First-principles data

According to r2SCAN on r2SCAN+rVV10 geometries, a surface Ti atom (bonded to 5 N, and to O of the adsorbate; 0.5 Å above the adsorbate-free surface's top heavy atom) beside the adsorbed product of the step RuO4 → RuO3* + O* on bare (100) face of TiN (coverage 0.86 per nm²) (remark: may be in another magnetic state; the product may have lower forms) has a Bader atomic charge q(Ti) in the electronic ground state of 1.98 e and a ground-state local spin moment of Ti of 0.00 μ_B. According to r2SCAN on r2SCAN+rVV10 geometries, a surface Ti atom (bonded to H and 7 Si, and to C and Ga of the adsorbate; level with the adsorbate-free surface's top heavy atom) beside reacted GaEt3 (split into C4H10Ga (on Si and Ti) and C2H5 (on Si and Ti)) on pristine C54 TiSi2(001) (coverage 0.64 per nm²) (remark: the thin slab distorts; the surface is metastable, as it has a lower form; other products may be lower) has a Bader atomic charge q(Ti) in the electronic ground state of 1.24 e and a Ti Bader charge (core-hole state, incl. hole charge) of 0.84 e.